According to r²SCAN, CsNa2BiBr6 (R3, #146) ((0001)-plane biaxial strain: +1.2%) has a static dielectric constant κ of 8.5. According to HSE, CdAlSiN3 (P21, #4) ((100)-plane biaxial strain: +1.5%) (remark: without LO-TO splitting) has a highest Γ-point phonon frequency of 898 cm^-1. According to HSE, K3Na6As2P (Immm, #71) ((010)-plane biaxial strain: -3%) has an average volume per atom of 23.6 Å3/atom. At the PET-OMAD-S (machine-learned potential) level, Mg2SnSiN4 (I-4, #82) shows a formation energy of -0.84 eV/atom. According to DFT-LDA, ZnIn2Te4 (P-42m, #111) has an average volume per atom of 31.9 Å3/atom. At the r²SCAN level, VMo2 (C2/m, #12) shows an electronic density of states near the Fermi level (within about 0.2 eV) of 0.538 states/eV per atom. According to r²SCAN, ZrNiCdAl (P-6m2, #187) (at the lattice parameters of ZrNiAuAl) has an electronic density of states near the Fermi level (within about 0.2 eV) of 0.401 states/eV per atom. According to rVV10, Sc4C2SSe (P-6m2, #187) has a formation energy of -1.32 eV/atom.